DFT results

Compound & Space group & Case & Method & Remark & Result \\
\hline
MgWPd6 & P4/mmm & neutral Pd-on-W antisite, 32-atom cell & r2SCAN & - & density of states within about 0.4 eV of the Fermi level 0.608 states/eV per atom \\
FrCdP & P4/nmm & (100) surface, 15.7 Å film & r2SCAN & - & electron affinity 2.4 eV \\
VTi2C2 & C2/m & neutral Vac(V), 30-atom host supercell & r2SCAN & doubtful: the average over energy may be far from the value at the Fermi level itself, and can even change the other way & density of states within about 0.4 eV of the Fermi level 0.509 states/eV per atom \\
AlMn3 & Pm-3m & - & PBEsol+DMFT & - & largest lasting moment of a d shell in the paramagnet 1.866 μB; largest instantaneous moment of a d shell 2.596 μB \\
SnGeBi2Te5 & R3m & neutral Ge(Sn), 36-atom supercell, elemental reference states & rVV10 & - & formation energy 0.4 eV \\
Ir5InGa4 & P4/mmm & (101) surface, 11.8 Å film & HSE06 & - & calculated band gap 0.0 eV \\
Ni5Cr & P-62m & - & PBEsol & - & elastic constant C13 152.1 GPa; elastic constant C33 418.6 GPa; elastic constant C44 63.44 GPa; largest spin moment on one atom 0.278 μB; Poisson's ratio (Hill average) 0.338; longitudinal speed of sound in a polycrystal 6.293 km/s \\
Zn5Pd2Ir & I4/mmm & - & PBEsol & - & bulk modulus 167 GPa \\
GaCu2NiSc4 & R-3m & neutral V(Ga), 32-atom host supercell & r2SCAN & - & mean outward shift of the defect site's first shell of neighbours 0.002 Å; largest shift of a host atom 0.111 Å \\
Zn2HgSe2Te & P3m1 & - & r2SCANh & - & calculated widest gap near the Fermi level 0.930 eV; calculated gap between filled and empty levels 0.930 eV \\
VZnO3 & Cmcm & (010)-oriented surface, thickness t = 20.3 Å & HSEsol & - & electron affinity 3.9 eV \\
LuOBr & R-3m & two-dimensional crystal, 1 ML & optB88-vdW & - & mean electron effective mass 0.90 electron masses \\
BaSrSbI & R3m & Sn substituting for Sb, 1 in 7 & SCAN & - & net spin moment of the cell 1 μB; largest spin moment on one atom 0.266 μB \\
Ga2Mo3TiC2 & P3m1 & (11-20)-oriented surface, thickness t = 4.5 Å & HSE06 & doubtful: it includes the strain energy of another functional's geometry & surface energy 2.5 J/m² \\
Ge6TeSe5 & Cm & (010)-oriented surface, thickness t = 5.9 Å & LAK & - & ionization potential 5.2 eV \\
In5P2As2Sb & Cm & - & PBEsol & without LO-TO splitting & highest zone-center phonon frequency 309 cm⁻¹ \\
TiMnAgS4 & Imma & Pt(Ag), sublattice concentration 1/4 & LDA & doubtful: it includes the strain energy of another functional's geometry & substitution energy -0.1 eV \\
CdCaBaSb2 & Cmc2_1 & (100)-oriented surface, thickness t = 4.7 Å & WC & - & electron affinity 2.6 eV \\
FeSc3Si3 & C2/m & - & r2SCAN+rVV10 & - & density of states within about 0.4 eV of the Fermi level 0.586 states/eV per atom \\
PbCdSnTe3 & Imm2 & (100) surface, 8.8 Å film & HSEsol+SOC & - & calculated band gap 0.4 eV \\
Rh2WMg & P4/mmm & (110)-oriented surface, thickness t = 8.1 Å & PBEsol & - & work function 4.6 eV \\
BiAuCa & Cmc2_1 & Ge(Bi), sublattice concentration 1/8 & optPBE-vdW & - & density of states within about 0.4 eV of the Fermi level 0.156 states/eV per atom \\
Au6Ba2Ge3 & P-62m & (10-10)-oriented surface, thickness t = 6.8 Å & PBEsol & - & calculated band gap 0.0 eV \\
VYGe & P4/nmm & (001)-oriented surface, thickness t = 7.6 Å & PBEsol+DMFT & - & largest lasting moment of a d shell in the paramagnet 0.328 μB; largest instantaneous moment of a d shell 1.901 μB; mass enhancement of the quasiparticles 1.193 \\